Simulation summary

At the r2SCAN+rVV10 level, the reaction Y* + F* + CH4(g) → Y(CH3)* + HF(g) at a top Y atom (originally bonded to 8 F) on YF3 surface with (010) orientation (1.66 nm² supercell) (remark: not checked against measurements) shows a ligand uptake energy (negative = exothermic) of 2.97 eV.
At the r2SCAN+rVV10 level, the reaction AlH2* + F* + H2(g) → AlH3* + HF(g) at a top Al atom (originally bonded to 4 F and 2 O) on amorphous AlOF (after surface restructuring, in a cell of 1.39 nm²) (remark: not checked against measurements; a state may be metastable; one site of one small amorphous model) shows a ligand uptake energy (negative = exothermic) of 3.54 eV.
At the r2SCAN+rVV10 level, the reaction Si* + F* + HCl(g) → SiCl* + HF(g) at a top Si atom (originally bonded to 3 N and 1 F) on β-Si3N4(0001) with 6.0 F and 6.0 NH per nm² (1.50 nm² cell) (remark: not checked against measurements) shows a ligand uptake energy (negative = exothermic) of 0.66 eV.
According to HSE06-D3(BJ)//r2SCAN+rVV10, the reaction Ni* + Cl* + C2H6(g) → Ni(C2H5)* + HCl(g) at a top Ni atom (originally bonded to 5 Cl) on NiCl2 surface with (10-14) orientation (1.44 nm² supercell) (remark: not checked against measurements; another spin state is close in energy) has a ligand uptake energy (negative = exothermic) of 2.52 eV.
According to r2SCAN+rVV10, the reaction Hf* + F* + CH4(g) → Hf(CH3)* + HF(g) at a top Hf atom (originally bonded to already come out onto the surface, 6.3 Å from its site, and has 6 F) on fluorinated monoclinic HfO2(-111), with 18.3 F per nm² (in a rebuilt form of the surface, 1.31 nm² cell) (remark: not checked against measurements; the surface has many rebuilt forms, and lower ones may exist; the surface is metastable, as it has a lower form) has a ligand uptake energy (negative = exothermic) of 2.41 eV.
At the rev-vdW-DF2//r2SCAN+rVV10 level, the reaction Hf* + F* + HNMe2(g) → Hf(NMe2)* + HF(g) at a top Hf atom (originally bonded to 6 F) on amorphous HfF4 (1.39 nm² supercell) (remark: not checked against measurements; one site of one small amorphous model) shows a ligand uptake energy (negative = exothermic) of 0.77 eV.
According to ωB97M-V//r2SCAN+rVV10, the reaction Al(OCH3)* + F* + Si(CH3)3(OCH3)(g) → Al(OCH3)2* + SiF(CH3)3(g) at a top Al atom (originally bonded to 2 O and 2 F) on a-Al2O3 with an areal fluorine density of 7.2×10¹⁴ cm⁻² (1.11 nm² supercell) (remark: not checked against measurements; one patch of a glass that a learned potential made; the surface is metastable, as it has a lower form) has a ligand uptake energy (negative = exothermic) of 0.00 eV.
At the HSE06-D3(BJ)//r2SCAN+rVV10 level, the reaction Ti(CF3COO)* + CF3COOH(g) → Ti(CF3COO)2* + H* (on O) at a top Ti atom (originally bonded to 5 O) on bare rutile TiO2(110) (1.15 nm² cell) (remark: not checked against measurements; a state may be metastable; sensitive to the slab's thickness) shows a ligand uptake energy (negative = exothermic) of -0.82 eV.
According to RPBE//r2SCAN+rVV10, the reaction Zn* + en(g) → Zn(en)* (en = ethylenediamine) at a top Zn atom (originally bonded to 4 F and 1 O) on fluorinated wurtzite ZnO (10-10) surface with an F coverage of 11.9 nm⁻² (1.34 nm² supercell) (remark: not checked against measurements; the surface is metastable, as it has a lower form) has a ligand uptake energy (negative = exothermic) of -0.28 eV.
According to r2SCAN+rVV10, the reaction In(tfac)2* + Htfac(g) → In(tfac)3* + H* (on O) (tfac = trifluoroacetylacetonate) at a top In atom (originally bonded to 5 O) on bare bixbyite In2O3(111) surface (1.78 nm² supercell) (remark: not checked against measurements; a state may be metastable; crowded by its periodic images) has a ligand uptake energy (negative = exothermic) of -1.39 eV.
According to ωB97M-V//r2SCAN+rVV10, the reaction Hf* + F* + SiCl4(g) → HfCl* + SiFCl3(g) at a top Hf atom (originally bonded to 6 F) on amorphous HfOF2 (1.39 nm² supercell) (remark: not checked against measurements; one site of one small amorphous model) has a ligand uptake energy (negative = exothermic) of -0.27 eV.
At the RPBE//r2SCAN+rVV10 level, the reaction ZnH* + F* + SiH4(g) → ZnH2* + SiH3F(g) at a top Zn atom (originally bonded to 5 F) on ZnF2 surface with (110) orientation (1.65 nm² supercell) (remark: not checked against measurements; a state may be metastable) shows a ligand uptake energy (negative = exothermic) of -0.04 eV.
According to r2SCAN+rVV10, the reaction Zr* + Htfac(g) → Zr(tfac)* + H* (on O) (tfac = trifluoroacetylacetonate) at a top Zr atom (originally bonded to 6 O) on clean (-111)-oriented slab of monoclinic ZrO2 (1.33 nm² supercell) (remark: not checked against measurements) has a ligand uptake energy (negative = exothermic) of -2.80 eV.
According to ωB97M-V//r2SCAN+rVV10, the reaction ZrCl* + F* + HCl(g) → ZrCl2* + HF(g) at the added Zr atom (originally bonded to 6 F) on β-ZrF4(100) plus one ZrF4 formula unit (1.54 nm² supercell) (remark: not checked against measurements) has a ligand uptake energy (negative = exothermic) of 0.30 eV.
At the rev-vdW-DF2//r2SCAN+rVV10 level, the reaction Mg* + CF3COOH(g) → Mg(CF3COO)* + H* (on O) at a top Mg atom (originally bonded to 5 O) on MgO(100) at zero adsorbate coverage (1.41 nm² supercell) (remark: not checked against measurements) shows a ligand uptake energy (negative = exothermic) of -1.66 eV.
At the RPBE//r2SCAN+rVV10 level, the reaction Al* + F* + SiH4(g) → AlH* + SiH3F(g) at the added Al atom (originally bonded to 5 F) on α-AlF3(01-12) with one extra AlF3 formula unit (1.92 nm² supercell) (remark: not checked against measurements) shows a ligand uptake energy (negative = exothermic) of 0.51 eV.
At the r2SCAN+rVV10 level, the reaction ZrCl* + F* + HCl(g) → ZrCl2* + HF(g) at a top Zr atom (originally bonded to 6 F) on β-ZrF4(-111) surface (1.80 nm² supercell) (remark: not checked against measurements) shows a ligand uptake energy (negative = exothermic) of 0.49 eV.
At the HSE06-D3(BJ)//r2SCAN+rVV10 level, the reaction Si* + F* + C2H6(g) → Si(C2H5)* + HF(g) at a top Si atom (originally bonded to 3 O and 1 F) on α-cristobalite SiO2(101) with 4.9 F per nm² (1.63 nm² cell) (remark: not checked against measurements) shows a ligand uptake energy (negative = exothermic) of 1.25 eV.
At the rev-vdW-DF2//r2SCAN+rVV10 level, the reaction Zr(CH3)2* + F* + CH4(g) → Zr(CH3)3* + HF(g) at a top Zr atom (originally bonded to already come out onto the surface, 6.4 Å from its site, and has 6 F) on fluorinated monoclinic ZrO2(-111), with 18.0 F per nm² (in a rebuilt form of the surface, 1.33 nm² cell) (remark: not checked against measurements; includes a rearrangement of the surface; the surface has many rebuilt forms, and lower ones may exist; the surface is metastable, as it has a lower form) shows a ligand uptake energy (negative = exothermic) of 2.43 eV.
At the RPBE//r2SCAN+rVV10 level, the reaction Ga* + F* + Al(CH3)3(g) → Ga(CH3)* + AlF(CH3)2(g) at the added Ga atom (originally bonded to 6 F) on (01-12) surface of GaF3 with one extra GaF3 unit (2.01 nm² supercell) (remark: not checked against measurements) shows a ligand uptake energy (negative = exothermic) of -1.69 eV.
At the rev-vdW-DF2//r2SCAN+rVV10 level, the reaction GaBr* + F* + HBr(g) → GaBr2* + HF(g) at a top Ga atom (originally bonded to 3 F and 2 O) on fluorinated β-Ga2O3(010) with 11.6 F/nm² (1.37 nm² supercell) (remark: not checked against measurements; a state may be metastable; the surface is metastable, as it has a lower form) shows a ligand uptake energy (negative = exothermic) of -0.05 eV.
According to rev-vdW-DF2//r2SCAN+rVV10, the reaction Co(HCOO)* + Cl* + HCOOH(g) → Co(HCOO)2* + HCl(g) at a top Co atom (originally bonded to 5 Cl) on CoCl2 surface with (10-14) orientation (1.49 nm² supercell) (remark: not checked against measurements) has a ligand uptake energy (negative = exothermic) of 0.45 eV.
According to HSE06-D3(BJ)//r2SCAN+rVV10, the reaction Mn* + NH3(g) → Mn(NH3)* at a top Mn atom (originally bonded to 5 Cl) on MnCl2 surface with (10-14) orientation (1.58 nm² supercell) (remark: not checked against measurements) has a ligand uptake energy (negative = exothermic) of -1.03 eV.
At the ωB97M-V//r2SCAN+rVV10 level, the reaction Li* + CO(g) → Li(CO)* at a top Li atom (originally bonded to 5 F) on LiF(100) (1.18 nm² cell) (remark: not checked against measurements) shows a ligand uptake energy (negative = exothermic) of -0.14 eV.
At the r2SCAN+rVV10 level, the reaction Sn(acac)3* + F* + Hacac(g) → Sn(acac)4* + HF(g) at a top Sn atom (originally bonded to 6 F) on SnF4(001) (1.65 nm² cell) (remark: not checked against measurements; a state is an ion pair, not a neutral adsorbed molecule; a state may be metastable; crowded by its periodic images) shows a ligand uptake energy (negative = exothermic) of 0.27 eV.
According to RPBE//r2SCAN+rVV10, the reaction Sn* + HCOOH(g) → Sn(HCOO)* + H* (on O) at a top Sn atom (originally bonded to 5 O) on (110) face of rutile SnO2 without adsorbates (1.29 nm² supercell) (remark: not checked against measurements; sensitive to the slab's thickness) has a ligand uptake energy (negative = exothermic) of -1.67 eV.
At the ωB97M-V//r2SCAN+rVV10 level, the reaction Cr(acac)* + Hacac(g) → Cr(acac)2* + H* (on O) at a top Cr atom (originally bonded to 5 O) on Cr2O3(01-12) at zero adsorbate coverage (1.32 nm² supercell) (remark: not checked against measurements; a state may be metastable; crowded by its periodic images) shows a ligand uptake energy (negative = exothermic) of -1.81 eV.